Compound; Space group; Case; Functional; Remark; Result
Nb12TiTa2; I4/m, No. 87; -; HSE06; -; electronic density of states near the Fermi level (within about 0.4 eV) 1.155 states/eV per atom
Sn2Au5Cu5; P2, No. 3; pressure: 7.5 GPa; BEEF-vdW; -; electronic density of states near the Fermi level (within about 0.4 eV) 0.274 states/eV per atom
Au5Ni4; C2/m; spins ferromagnetic; BEEF-vdW; -; "electronic density of states near the Fermi level (within about 0.4 eV) 1.312 states/eV per atom; largest single-site spin moment (m_max) 0.313 Bohr magnetons"
SnIrTe4; C2, No. 5; -; HISS; -; electronic density of states near the Fermi level (within about 0.4 eV) 0.324 states/eV per atom
W2Sn3S3Se7; P3m1; -; LDA; -; electronic density of states near the Fermi level (within about 0.4 eV) 0.321 states/eV per atom
Li4Y3Ge4; Immm, No. 71; in the unit cell of Y3Cu4Ge4; vdW-DF2; -; electronic density of states near the Fermi level (within about 0.4 eV) 0.242 states/eV per atom
ZrMnPt2; I-4m2; spins up-up-down; PBEsol; -; "electronic density of states near the Fermi level (within about 0.4 eV) 0.644 states/eV per atom; spin polarization near the Fermi level -7.49 %; largest single-site spin moment (m_max) 3.344 Bohr magnetons; energy relative to the solution from a ferromagnetic initial guess 79.92 meV per Mn atom"
PtY2; Pnma, No. 62; +2% (100) biaxial strain, out-of-plane dimension fixed; PBEsol; -; "electronic density of states near the Fermi level (within about 0.4 eV) 0.942 states/eV per atom; strain energy per atom 9.403 meV/atom; average in-plane stress (tensile positive) 3.273 GPa"
AlCr3N2; P6_3/mmc, No. 194; -; MS0; -; "electronic density of states near the Fermi level (within about 0.4 eV) 0.357 states/eV per atom; spin polarization near the Fermi level -10.64 %; largest single-site spin moment (m_max) 2.588 Bohr magnetons"
In8Cu2AuAg; I4/mmm, No. 139; -; optB86b-vdW; -; electronic density of states near the Fermi level (within about 0.4 eV) 0.360 states/eV per atom
Tl5AlAu6Ba2; Pm, No. 6; -; HISS; -; electronic density of states near the Fermi level (within about 0.4 eV) 0.322 states/eV per atom
PbCu4GeS4Se2; Cm, No. 8; -; BEEF-vdW; -; electronic density of states near the Fermi level (within about 0.4 eV) 0.343 states/eV per atom
SnNi5; R32, No. 155; NM calculation; r²SCAN; -; electronic density of states near the Fermi level (within about 0.4 eV) 1.448 states/eV per atom
Sn4Ga3AlSe4; Pm, No. 6; in the unit cell of AlGa3Sn4Te4; rVV10; -; electronic density of states near the Fermi level (within about 0.4 eV) 0.240 states/eV per atom
Ga2InNAs2; P3m1; -; r²SCAN+D4; -; electronic density of states near the Fermi level (within about 0.4 eV) 0.119 states/eV per atom
SnAlFe14; Cmmm, No. 65; (010) in-plane biaxial strain of -1%; HSE06; -; "electronic density of states near the Fermi level (within about 0.4 eV) 0.337 states/eV per atom; spin polarization near the Fermi level -46.78 %; largest single-site spin moment (m_max) 3.030 Bohr magnetons"
Sn3PdP4; Fmm2, No. 42; -; vdW-DF2; -; electronic density of states near the Fermi level (within about 0.4 eV) 0.145 states/eV per atom
Tl3ScC3; P6_3/mmc, No. 194; -; HSE12s; -; electronic density of states near the Fermi level (within about 0.4 eV) 0.047 states/eV per atom
WMnB; P4/mbm, No. 127; -; PBEsol; -; "electronic density of states near the Fermi level (within about 0.4 eV) 0.808 states/eV per atom; spin polarization near the Fermi level 6.07 %; Voigt–Reuss–Hill shear modulus 169.9 GPa; VRH Young's modulus 430.0 GPa; second-order elastic constant C11 506.4 GPa; second-order elastic constant C12 213.4 GPa"
SnZr3Se2Te6; P2/m, No. 10; -; r²SCAN+rVV10; -; electronic density of states near the Fermi level (within about 0.4 eV) 0.335 states/eV per atom
In3Ag2Ni6Pd; P3m1, No. 156; in the unit cell of PdNi6Cu2In3; r²SCAN; -; electronic density of states near the Fermi level (within about 0.4 eV) 0.684 states/eV per atom
RhVTi; P2/c, No. 13; pressure: 10 GPa; r²SCAN; -; electronic density of states near the Fermi level (within about 0.4 eV) 0.924 states/eV per atom
Co6TaSi5; Cmmm, No. 65; pressure: 6 GPa; r²SCAN+rVV10; -; electronic density of states near the Fermi level (within about 0.4 eV) 0.627 states/eV per atom
PtW3S6Se2; C2/m, No. 12; -; r²SCAN+rVV10; -; electronic density of states near the Fermi level (within about 0.4 eV) 0.369 states/eV per atom
Mo13Ti2Ta; P4/mmm, No. 123; -; LDA (VWN); doubtful; electronic density of states near the Fermi level (within about 0.4 eV) 0.604 states/eV per atom
4Hb-tantalum disulfide; P6_3/mmc, No. 194; -; rMGGAC; -; electronic density of states near the Fermi level (within about 0.4 eV) 0.504 states/eV per atom
Zr3Ni4Ge4; Immm; -1.2% biaxial strain in the (001) plane; r²SCAN; -; "electronic density of states near the Fermi level (within about 0.4 eV) 0.406 states/eV per atom; strain energy per atom 4.883 meV/atom; average in-plane stress (tensile positive) -4.207 GPa"
Al2TiSr3O9; P-3m1, No. 164; -; GAM; -; electronic density of states near the Fermi level (within about 0.4 eV) 0.578 states/eV per atom
Y6NbSe12; R-3; -; r²SCAN; -; electronic density of states near the Fermi level (within about 0.4 eV) 0.490 states/eV per atom
Pt3NbS8; P-3m1, No. 164; +3.6% (0001) biaxial strain, out-of-plane dimension fixed; r²SCAN+rVV10; -; electronic density of states near the Fermi level (within about 0.4 eV) 0.212 states/eV per atom
Al3Co2Cu; I4/mmm, No. 139; -; HISS; -; electronic density of states near the Fermi level (within about 0.4 eV) 0.268 states/eV per atom
SiPtGe; Pnma, No. 62; -; PBEsol; -; electronic density of states near the Fermi level (within about 0.4 eV) 0.382 states/eV per atom